Within DFT-r2SCAN, cubic Mg3Co4Al8 [Fm-3m, No. 225] is found to have a maximum local moment m_max of 1.62 μ_B, a saturation magnetisation μ_0M_s of 0.01 T, an absolute DOS spin polarization at E_F of 14 % and an energy by which FM order is favored over the best competing order of 20 meV per magnetic atom.

Within DFT-r2SCAN, orthorhombic La4Y8Ni8Cu4Si20SeS3 [Fmm2, No. 42] is found to have a bulk modulus K of 110 GPa.

orthorhombic LiGaAlO2N [Cmc21, No. 36] was studied in a calculation of effective masses (r2SCAN on HSE06's structure, without spin-orbit coupling), where its m*_DOS,e equals 0.37 m₀, its valence-band DOS effective mass equals 2.42 m₀, its avg. m_h* equals 0.90 m₀, its smallest vertical gap to the next band up among states near the conduction band edge equals 2.60 eV, its smallest principal value of the conduction-band effective mass tensor equals 0.35 m₀ and its effective electron mass m_n* in the direction of largest mass equals 0.42 m₀.

orthorhombic CaB4O7 [Pnma, No. 62] was studied in DFT-r2SCAN, where its ρ_calc equals 3.35 g/cm3, its decomposition energy ΔE_d (compound minus competing phases) equals 17 meV/atom and its cohesion energy equals 6.68 eV atom⁻¹.

monoclinic MgFeSi2Te2 [C2/m, No. 12] was studied in DFT-r2SCAN, where its ρ_calc equals 5.36 g/cm3, its cohesion energy equals 3.58 eV atom⁻¹ and its DOS at E_F equals 0.162 per eV per atom.

The (0001) face of rhombohedral MgHfGe3O9 [R-3, No. 148] was studied in DFT-r2SCAN, where its γ_surf equals 0.98 J/m2.

Ti9N7 [C2/m] was studied in DFT-r2SCAN, where its ρ_calc equals 5.17 g/cm3, its decomposition energy ΔE_d (compound minus competing phases) equals 24 meV/atom, its cohesion energy equals 6.50 eV atom⁻¹ and its DOS at E_F equals 0.48 per eV per atom.

Within DFT-HSE06, rhombohedral CdZn2O3 [R3m, No. 160] is found to have a calculated minimum direct energy gap of 1.50 eV and a calculated E_g (with SOC) of 1.44 eV.

tetragonal Ru2IrPt2Au2 [I4/mmm, No. 139] was studied in DFT-r2SCAN, where its cell volume per atom equals 15.2 Å3/atom.

NbO(PO4) [P21/c] was studied in DFT-r2SCAN, where its shear modulus G equals 50 GPa and its elastic modulus (E) equals 117 GPa.

Within DFT-HSE06, hexagonal Cu2TiO3 [P63/mmc, No. 194] (nonmagnetic calculation) is found to have a calculated minimum direct energy gap of 3.77 eV and a ρ_calc of 2.40 g/cm3.

tetragonal BeSi2CN2 [I-4m2, No. 119] was studied in DFT-HSE06, where its calculated minimum direct energy gap equals 3.69 eV, its ρ_calc equals 3.27 g/cm3 and its decomposition energy ΔE_d (compound minus competing phases) equals 52 meV/atom.